Computed values

Crystal & Space group & System & Functional & Remark & Result \\
\hline
Ta3CN2 & Amm2 & -1% biaxial strain in the (001) plane & MACE-MPA-0 (machine-learned potential) & - & strain energy 2.389 meV per atom; average in-plane stress (σ$_{xx}$ + σ$_{yy}$)/2 (tensile > 0) -3.381 GPa \\
WReSe4 & P-6m2 & - & DFT-r2SCAN & doubtful: it includes the strain energy of another functional's geometry & formation energy -0.3 eV atom⁻¹ \\